Simulation summary

rhombohedral Hf2TiSe6 (No. 148) by PET-MAD-S 1.6 (machine-learned potential) (remark: doubtful: it includes the strain energy of another functional's geometry) -> heat of formation -1.45 eV per atom